First-principles data

r2SCAN ΔSCF on r2SCAN+rVV10 geometries predicts that a Si atom (bonded to 3 H and N) of intact adsorbed SiH3(NiPr2) on pristine (0001) facet of β-phase Si3N4 (surface coverage 0.67 nm⁻²) (remark: its lab check passed, but had no case like this; the surface is metastable, as it has a lower form; at best metastable, as a reacted form is lower) has a binding energy Eb of the silicon 2p3/2 level with respect to the vacuum level of the surface without adsorbates (calibrated to one measured line) of 107.62 eV, an EB(Si 2p3/2) − EB(substrate Si 2p3/2) of 0.81 eV, a Si 2p3/2 XPS shift due to initial-state effects, measured from the substrate's own peak of 0.75 eV and a final-state component of the Si 2p3/2 CLS (referenced to the substrate line) of 0.06 eV.
r2SCAN ΔSCF on r2SCAN+rVV10 geometries gives a surface Si atom (bonded to H, Si and 2 Ge; 1.6 Å below the adsorbate-free surface's top heavy atom) beside reacted SiHMe3 (split into C3H10OSi (with OH from the slab, with no bond to the surface) and H (on Si)) on Si0.5Ge0.5(100) with Si–OH and Ge–H on every dimer, alternating sides along the dimer row (surface coverage 0.82 nm⁻²) (remark: its lab check passed, but had no case like this; one random arrangement of the alloy; other products may be lower) a binding energy Eb of the silicon 2p3/2 level with respect to the vacuum level of the surface without adsorbates (calibrated to one measured line) of 103.80 eV, an EB(Si 2p3/2) − EB(substrate Si 2p3/2) of 0.16 eV, a Si 2p3/2 XPS shift due to initial-state effects, measured from the substrate's own peak of -0.06 eV and a final-state component of the Si 2p3/2 CLS (referenced to the substrate line) of 0.22 eV.
r2SCAN ΔSCF on r2SCAN+rVV10 geometries gives a surface Si atom (bonded to 3 Si, and to Si of the adsorbate; level with the adsorbate-free surface's top heavy atom) beside the adsorbed product of the step Si-H* + SiH3(NiPr2) → Si-SiH3* + HNiPr2 on Si(110) surface with each outermost Si atom capped by one H atom (surface coverage 0.80 nm⁻²) (remark: its lab check passed, but had no case like this; the product may have lower forms) a binding energy Eb of the silicon 2p3/2 level with respect to the vacuum level of the surface without adsorbates (calibrated to one measured line) of 103.97 eV, an EB(Si 2p3/2) − EB(substrate Si 2p3/2) of 0.08 eV, a Si 2p3/2 XPS shift due to initial-state effects, measured from the substrate's own peak of -0.12 eV and a final-state component of the Si 2p3/2 CLS (referenced to the substrate line) of 0.20 eV.
PBEsol ΔSCF on r2SCAN+rVV10 geometries gives a surface Si atom (bonded to 2 Si and 4 Ti, and to Si of the adsorbate; 0.1 Å above the adsorbate-free surface's top heavy atom; one of 2 alike) beside intact adsorbed SiH2 on clean C54-TiSi2(001) (surface coverage 0.64 nm⁻²) (remark: its lab check passed, but had no case like this; the thin slab distorts; the surface is metastable, as it has a lower form) a Si 2p3/2 core-level binding energy (CLBE, Fermi-level reference, aligned to one measured peak) of 99.37 eV and an EB(Si 2p3/2) − EB(substrate Si 2p3/2) of 0.21 eV.
r2SCAN ΔSCF on r2SCAN+rVV10 geometries predicts that a Si atom (in Br3Si; bonded to 3 Br, and to O of the surface) of reacted SiBr4 (split into Br3Si (on O) and Br (on Hf)) on non-crystalline HfO2 carrying 6.7 OH per nm² of surface (surface coverage 0.84 nm⁻²) (remark: its lab check passed, but had no case like this; one small patch, and a learned potential made the glass; other products may be lower) has a binding energy Eb of the silicon 2p3/2 level with respect to the vacuum level of the surface without adsorbates (calibrated to one measured line) of 107.20 eV.
PBEsol ΔSCF on r2SCAN+rVV10 geometries predicts that a Si atom (in a molecule with no bond to the surface; bonded to O and 3 C) of intact adsorbed SiMe3(OEt) on hydroxylated α-Al2O3(0001) (15.3 bridging OH/nm²) (surface coverage 0.73 nm⁻²) (remark: its lab check passed, but had no case like this) has a binding energy Eb of the silicon 2p3/2 level with respect to the vacuum level of the surface without adsorbates (calibrated to one measured line) of 105.67 eV.
PBEsol ΔSCF on r2SCAN+rVV10 geometries gives a Si atom (bonded to 3 O and C) of intact adsorbed SiMe(OMe)3 on clean Cu(111) surface (surface coverage 1.14 nm⁻²) (remark: its lab check passed, but had no case like this; the hole is probably overscreened in this small cell) a Si 2p3/2 core-level binding energy (CLBE, Fermi-level reference, aligned to one measured peak) of 102.46 eV.
r2SCAN ΔSCF on r2SCAN+rVV10 geometries predicts that a Si atom (bonded to 3 H and N; one of 3 alike) of intact adsorbed trisilylamine on bare, unpassivated (101) surface of the anatase polymorph of TiO2 (surface coverage 0.86 nm⁻²) (remark: its lab check passed, but had no case like this; at best metastable, as a reacted form is lower) has a binding energy Eb of the silicon 2p3/2 level with respect to the vacuum level of the surface without adsorbates (calibrated to one measured line) of 106.84 eV.
HSE06 ΔSCF on r2SCAN+rVV10 geometries gives a Si atom (bonded to 4 H, and to O of the surface) of intact adsorbed SiH4 on ZrO2(-111) (monoclinic, clean surface) (surface coverage 0.75 nm⁻²) (remark: its lab check passed, but had no case like this; at best metastable, as a reacted form is lower) a binding energy Eb of the silicon 2p3/2 level with respect to the vacuum level of the surface without adsorbates (calibrated to one measured line) of 105.64 eV.
r2SCAN ΔSCF on r2SCAN+rVV10 geometries predicts that a Si atom (bonded to 2 H and 2 N) of intact adsorbed SiH2(NEt2)2 on dehydrated amorphous SiO2 with strained, exposed Si sites and 1.4 free OH/nm² (surface coverage 0.69 nm⁻²) (remark: its lab check passed, but had no case like this; one small patch, and a learned potential made the glass; the surface is metastable, as it has a lower form; at best metastable, as a reacted form is lower) has a binding energy Eb of the silicon 2p3/2 level with respect to the vacuum level of the surface without adsorbates (calibrated to one measured line) of 107.48 eV, an EB(Si 2p3/2) − EB(substrate Si 2p3/2) of -1.33 eV, a Si 2p3/2 XPS shift due to initial-state effects, measured from the substrate's own peak of -0.76 eV and a final-state component of the Si 2p3/2 CLS (referenced to the substrate line) of -0.57 eV.